Task: estimate the MGGAC result for the (110) surface plane of Al3 Mn2 Ni1 (P4/mmm) (t_film = 7.8 Å).
Answer: computed band gap 0.00 eV

Task: estimate the hybrid DFT (HSE06) result for Hf1 N1 Zr4 (P-1).
Answer: computed band gap 0.00 eV

Task: estimate the hybrid DFT (HSE06) result for the (110) surface plane of Mg2 Rh1 (I4/mmm) (t_film = 11.2 Å).
Answer: computed band gap 0.00 eV

Measurements on bulk Cu3 Pt1 (disordered fcc (A1), Fm-3m) find a band gap of 0 eV (metallic, no gap).
Task: estimate the DFT (LDA) result for the (0001) surface plane of Cu3 Pt1 (P63/mmc) (t_film = 10.6 Å).
Answer: computed band gap 0.00 eV